First-principles data

We ran r²SCAN on interstitial O near the interface of amorphous ZrO2 on amorphous Al2O3 (1.2 Å into the amorphous Al2O3 from interface 2, bonded to 1 Al + 1 O + 1 Zr at charge 0, bonded to 2 Al + 1 Zr at charge -2) (remark: one site in one model; shallow levels aren't counted; the defect moves or rebonds away from this site; its depth differs with its charge) and found that its stable charge state at the VBM of amorphous ZrO₂ is 0.00 e and its equilibrium charge state at EF = EC in a-ZrO₂ is -2 e.